Calculations on MgLaZn₂In (#119) with r2SCAN yield an average volume per atom of 22.5 Å³/atom.
Calculations on Ba₂SrAs₂ (#164) with r2SCAN yield a harmonic average of the effective mass of holes over crystal directions of 0.424 m₀.
With MEAM (force field), we obtain for L13 Pt₃Cu an average volume per atom of 14.4 Å³/atom.
With PBE0, we obtain for YCrF₆ (#148) (-4.5% equibiaxial strain in (0001)) a calculated bandgap energy of 6.63 eV.
Calculations on Ba₂V₂Se₂OF₂ (#139) (uniaxially strained by -1.5% along [100]) with PBEsol (remark: not the ground state; doubtful; without LO-TO splitting) yield a maximum zone-center phonon frequency (no LO-TO splitting) of 506 cm⁻¹.
Calculations on Cd₃ZnSe₂Te₂ (#156) with r2SCAN yield a formation enthalpy of -0.65 eV atom⁻¹.
With PBEsol, we obtain for TaRu₅ (#65) (lattice fixed to that of TaNi₅) an average DOS within approximately ±0.2 eV of the Fermi level of 0.759 states/eV per atom.
With r2SCAN+D3(BJ), we obtain for pyrite-type GeN₂ ((001) biaxial strain, ε∥ = +1.5%, ε⊥ = 0) a minimum optical phonon frequency ω_min at the Γ point (imaginary modes negative) of 219.1 cm⁻¹, an average high-frequency dielectric constant of 6.900 and a zero-frequency electronic refractive index (directional average) of 2.627.